DFT results

## W(CO)2(ads) → W(CO)(ads) + CO(ads) on W(110)
r2SCAN+rVV10//rev-vdW-DF2 results
remark: the same calculation in rev-vdW-DF2 missed its lab check
energy barrier for the surface reaction from the adsorbed initial state: 1.29 eV